| Formula | Case | Functional | Remark | Result |
|---|---|---|---|---|
| SiCO glass without hydrogen (carbon content 9 at.%, represented by Si42C10O64) | one triplet O2 molecule, at one cell's bottleneck, in a ring of 12 Si, 1 C and 11 O atoms, centred 2.94 Å from the nearest atom of the undisturbed glass, closest contact O to O 2.63 Å, at the transition state | r²SCAN+rVV10 | the glass is a bond-switching model; the search can miss sites where the gas takes an electron or reacts; the barrier is only a lower bound for its path | Bader charge of the molecule -0.03 e; share of the free molecule's spin that stays on it 0.99; bond length in the molecule 1.230 Å; largest displacement of an atom of the glass 0.13 Å; strain energy of the glass 0.05 eV |
| hydrogenated amorphous silicon carbonitride (SiCN:H) with 21% H (modelled as Si46N32C26H28) | one HF molecule, at one cell's lowest site, centred 2.26 Å from the nearest atom of the undisturbed glass, closest contact H to N 1.64 Å, at rest | r²SCAN+rVV10 | the glass is a bond-switching model; for the intact gas, which may also react with the glass | Bader charge of the molecule -0.10 e; bond length in the molecule 0.988 Å; largest displacement of an atom of the glass 0.27 Å; strain energy of the glass 0.10 eV |
| OSG (SiCOH) with two methyl groups per three Si atoms (modeled as Si27C18O45H54) | one H2O molecule, static geometry at the minimum-energy site of one simulation cell, centre 2.23 Å from the closest atom of the guest-free glass, closest contact H···O = 1.88 Å | r²SCAN+rVV10 | the glass is a bond-switching model | Bader charge of the molecule -0.02 e; longest bond length in the molecule 0.971 Å; largest displacement of an atom of the glass 0.36 Å; strain energy of the glass 0.07 eV |
| borosilicate glass with four B to 15 Si (modelled as Si30B8O72) | one H2 molecule, at one cell's lowest site, centred 3.18 Å from the nearest atom of the undisturbed glass, closest contact H to O 2.86 Å, at rest | r²SCAN+rVV10 | the glass is a bond-switching model | Bader charge of the molecule 0.01 e; bond length in the molecule 0.747 Å; largest displacement of an atom of the glass 0.02 Å; strain energy of the glass 0.00 eV |
| amorphous Si40C44H60 (SiC:H, [H] = 42 at.%) | one H2O molecule, at rest in the lowest-energy site of one cell, centered 2.52 Å from the nearest atom of the pristine glass, shortest H–H contact 1.72 Å | r²SCAN+rVV10 | the glass is a bond-switching model | Bader charge of the molecule -0.04 e; longest bond length in the molecule 0.971 Å; largest displacement of an atom of the glass 0.10 Å; strain energy of the glass 0.01 eV |
| hydrogenated amorphous SiCN with 39 atomic percent hydrogen (simulated as Si36N22C28H54) | one CO2 molecule, static geometry at the minimum-energy site of one simulation cell, centre 2.77 Å from the closest atom of the guest-free glass, closest contact O···H = 2.52 Å | r²SCAN+rVV10 | the glass is a bond-switching model; for the intact gas, which may also react with the glass | Bader charge of the molecule -0.04 e; longest bond length in the molecule 1.170 Å; largest displacement of an atom of the glass 0.11 Å; strain energy of the glass 0.01 eV |
| amorphous hydrogenated carbon (a-C:H) containing 36 at.% hydrogen (C96H54 model) | one CO2 molecule, static geometry at the minimum-energy site of one simulation cell, centre 2.44 Å from the closest atom of the guest-free glass, closest contact O···H = 2.48 Å | r²SCAN+rVV10 | the glass is a bond-switching model; for the intact gas, which may also react with the glass | Bader charge of the molecule -0.03 e; longest bond length in the molecule 1.169 Å; largest displacement of an atom of the glass 0.09 Å; strain energy of the glass 0.01 eV |
| amorphous Al3O3N network | one H2 molecule, static geometry at the minimum-energy site of one simulation cell, centre 2.21 Å from the closest atom of the guest-free glass, closest contact H···Al = 2.21 Å | r²SCAN+rVV10 | a learned potential made the glass; for the intact gas, which may also react with the glass | Bader charge of the molecule -0.03 e; bond length in the molecule 0.747 Å; largest displacement of an atom of the glass 0.22 Å; strain energy of the glass 0.08 eV |
| phosphosilicate glass with one P to eight Si (modelled as Si32P4O74) | one CO molecule, at one cell's lowest site, centred 3.23 Å from the nearest atom of the undisturbed glass, closest contact C to O 3.14 Å, at rest | r²SCAN+rVV10 | the glass is a bond-switching model | Bader charge of the molecule 0.00 e; bond length in the molecule 1.138 Å; largest displacement of an atom of the glass 0.06 Å; strain energy of the glass 0.00 eV |
| normal-density amorphous SiO2 generated by bond switching | one H2 molecule, static geometry at the minimum-energy site of one simulation cell, centre 2.83 Å from the closest atom of the guest-free glass, closest contact H···O = 2.53 Å | r²SCAN+rVV10 | the glass is a bond-switching model | Bader charge of the molecule 0.01 e; bond length in the molecule 0.746 Å; largest displacement of an atom of the glass 0.05 Å; strain energy of the glass 0.00 eV |
| amorphous Si3N4 network | one H2 molecule, at the TS in the bottleneck ring (4 Si, 4 N) of one supercell, centered 1.8 Å from the nearest atom of the undistorted network, nearest contact 1.87 Å (H–Si) | r²SCAN+rVV10 | a learned potential made the glass; for the intact gas, which may also react with the glass | Bader charge of the molecule -0.10 e; bond length in the molecule 0.746 Å; largest displacement of an atom of the glass 0.28 Å; strain energy of the glass 0.59 eV |
| 7 at.% F-doped silica glass (SiOF) modeled as Si36F8O68 | one NO molecule, static geometry at the minimum-energy site of one simulation cell, centre 3.12 Å from the closest atom of the guest-free glass, closest contact N···O = 2.91 Å | r²SCAN+rVV10 | the glass is a bond-switching model; the search can miss sites where the gas takes an electron or reacts | Bader charge of the molecule 0.00 e; share of the free molecule's spin that stays on it 0.99; bond length in the molecule 1.165 Å; largest displacement of an atom of the glass 0.03 Å; strain energy of the glass 0.00 eV |
| hydrogenated amorphous silicon nitride (SiN:H) with 20% H (modelled as Si44N62H26) | one NH3 molecule, at one cell's lowest site, centred 1.89 Å from the nearest atom of the undisturbed glass, closest contact H to N 1.78 Å, at rest | r²SCAN+rVV10 | the glass is a bond-switching model; for the intact gas, which may also react with the glass | Bader charge of the molecule -0.05 e; longest bond length in the molecule 1.047 Å; largest displacement of an atom of the glass 0.69 Å; strain energy of the glass 1.01 eV |
| borophosphosilicate glass (BPSG) with 3 B and 2 P atoms per 14 Si atoms (Si28B6P4O75 cell) | one CO molecule, migration saddle point at a single cell's bottleneck, within a ring of 7 Si, 1 B, 2 P and 10 O, nearest atom of the unperturbed glass 2.2 Å from the center, C–O the shortest contact at 2.55 Å | r²SCAN+rVV10 | the glass is a bond-switching model | Bader charge of the molecule -0.03 e; bond length in the molecule 1.141 Å; largest displacement of an atom of the glass 0.96 Å; strain energy of the glass 0.86 eV |
| amorphous Si4O5N2 network | one N2 molecule, static geometry at the minimum-energy site of one simulation cell, centre 2.74 Å from the closest atom of the guest-free glass, closest contact N···O = 2.71 Å | r²SCAN+rVV10 | a learned potential made the glass | Bader charge of the molecule -0.01 e; bond length in the molecule 1.112 Å; largest displacement of an atom of the glass 0.11 Å; strain energy of the glass 0.04 eV |
| amorphous HfO2 network | one N2 molecule, transition state with closest guest–host pair N···O at 2.12 Å, in one cell's bottleneck centred 1.35 Å from the nearest atom of the glass without the guest | r²SCAN+rVV10 | a learned potential made the glass; bonds of the glass change; for the intact gas, which may also react with the glass; the gas reacts beyond the saddle; a lower path may be missing | Bader charge of the molecule -0.29 e; bond length in the molecule 1.141 Å; largest displacement of an atom of the glass 1.06 Å; strain energy of the glass 2.65 eV |
| methylated silica glass (SiCOH) with three Si atoms per methyl group (simulation cell Si30C10O55H30) | one H2O molecule, transition state with closest guest–host pair H···O at 1.91 Å, in one cell's bottleneck centred 1.86 Å from the nearest atom of the glass without the guest | r²SCAN+rVV10 | the glass is a bond-switching model | Bader charge of the molecule -0.02 e; longest bond length in the molecule 0.969 Å; largest displacement of an atom of the glass 0.65 Å; strain energy of the glass 0.14 eV |
| a-Si:H with C_H = 10 at.% (simulation cell: H12Si108) | one HF molecule, at one cell's bottleneck, in a ring of 10 Si atoms, centred 2.08 Å from the nearest atom of the undisturbed glass, closest contact H to Si 2.29 Å, at the transition state | r²SCAN+rVV10 | a learned potential made the glass; for the intact gas, which may also react with the glass | Bader charge of the molecule -0.16 e; bond length in the molecule 0.974 Å; largest displacement of an atom of the glass 0.25 Å; strain energy of the glass 0.76 eV |
| organosilicate glass (SiCOH) with CH2 as a quarter of its bridges (modelled as Si32C16O48H32) | one N2 molecule, at one cell's bottleneck, in a ring of 8 Si, 2 C and 6 O atoms, centred 1.65 Å from the nearest atom of the undisturbed glass, closest contact N to H 2.45 Å, at the transition state | r²SCAN+rVV10 | the glass is a bond-switching model | Bader charge of the molecule -0.02 e; bond length in the molecule 1.112 Å; largest displacement of an atom of the glass 1.33 Å; strain energy of the glass 0.43 eV |
| amorphous SiBCN with 8% H (modelled as Si28B24N54C8H10) | one HF molecule, at one cell's lowest site, centred 2.51 Å from the nearest atom of the undisturbed glass, closest contact H to N 1.53 Å, at rest | r²SCAN+rVV10 | the glass is a bond-switching model; for the intact gas, which may also react with the glass | Bader charge of the molecule -0.11 e; bond length in the molecule 1.008 Å; largest displacement of an atom of the glass 0.10 Å; strain energy of the glass 0.09 eV |
| amorphous Al2O3 | one N2 molecule, at one cell's lowest site, centred 2.38 Å from the nearest atom of the undisturbed glass, closest contact N to Al 2.24 Å, at rest | r²SCAN+rVV10 | a learned potential made the glass; for the intact gas, which may also react with the glass | Bader charge of the molecule -0.13 e; bond length in the molecule 1.112 Å; largest displacement of an atom of the glass 0.22 Å; strain energy of the glass 0.25 eV |
| amorphous SiO2 with one OH group to six Si (modelled as Si36O75H6) | one H2O molecule, at one cell's bottleneck, in a ring of 7 Si and 7 O atoms, centred 2.25 Å from the nearest atom of the undisturbed glass, closest contact H to O 1.62 Å, at the transition state | r²SCAN+rVV10 | the glass is a bond-switching model; a lower path may be missing | Bader charge of the molecule -0.02 e; longest bond length in the molecule 0.974 Å; largest displacement of an atom of the glass 1.70 Å; strain energy of the glass 0.77 eV |
| amorphous Ta2O5 | one N2 molecule, at one cell's bottleneck, in a ring of 5 Ta and 5 O atoms, centred 1.31 Å from the nearest atom of the undisturbed glass, closest contact N to O 2.41 Å, at the transition state | r²SCAN+rVV10 | a learned potential made the glass; bonds of the glass change | Bader charge of the molecule -0.08 e; bond length in the molecule 1.120 Å; largest displacement of an atom of the glass 1.23 Å; strain energy of the glass 1.75 eV |
| amorphous SiOCN with 11% H (modelled as Si40O40N18C10H14) | one Cl2 molecule, at one cell's bottleneck, in a ring of 11 Si, 1 C, 3 N and 7 O atoms, centred 2.12 Å from the nearest atom of the undisturbed glass, closest contact Cl to H 2.46 Å, at the transition state | r²SCAN+rVV10 | the glass is a bond-switching model; for the intact gas, which may also react with the glass | Bader charge of the molecule 0.01 e; bond length in the molecule 1.979 Å; largest displacement of an atom of the glass 0.32 Å; strain energy of the glass 0.19 eV |
| amorphous Al2SiO5 network | one N2 molecule, static geometry at the minimum-energy site of one simulation cell, centre 2.71 Å from the closest atom of the guest-free glass, closest contact N···Al = 2.34 Å | r²SCAN+rVV10 | a learned potential made the glass | Bader charge of the molecule -0.04 e; bond length in the molecule 1.111 Å; largest displacement of an atom of the glass 0.09 Å; strain energy of the glass 0.10 eV |
| amorphous Si2N2O network | one triplet O2 molecule, at rest in the lowest-energy site of one cell, centered 3.23 Å from the nearest atom of the pristine glass, shortest O–O contact 3.07 Å | r²SCAN+rVV10 | a learned potential made the glass; the search can miss sites where the gas takes an electron or reacts | Bader charge of the molecule -0.03 e; share of the free molecule's spin that stays on it 0.99; bond length in the molecule 1.226 Å; largest displacement of an atom of the glass 0.01 Å; strain energy of the glass 0.00 eV |
| amorphous HfSiO4 network | one H2 molecule, static geometry at the minimum-energy site of one simulation cell, centre 2.56 Å from the closest atom of the guest-free glass, closest contact H···O = 2.45 Å | r²SCAN+rVV10 | a learned potential made the glass | Bader charge of the molecule 0.02 e; bond length in the molecule 0.758 Å; largest displacement of an atom of the glass 0.06 Å; strain energy of the glass 0.03 eV |